Simulation summary

HSE03 gives Mg2Si in No. 225 (+1.2% uniaxial strain parallel to [111]) a calculated lowest direct band-gap energy E_dir of 2.307 eV. In the lab, unstrained Mg2Si (antifluorite, Fm-3m) shows a smallest direct gap of 2.27 eV (E0 transition at k = 0, tentative assignment, electroreflectance). DFT (r2SCAN) predicts that YInN2 in No. 115 has a calculated lowest direct band-gap energy E_dir of 1.853 eV.